First-principles data

When hexagonal InNbS2 (P-6m2) is calculated with r2SCAN, the volumetric mass density is 5.41 g/cm^3, the formation energy with respect to competing phases is -17 meV per atom, the cohesive energy is 4.73 eV/atom and the total DOS at the Fermi energy is 0.38 per eV per atom.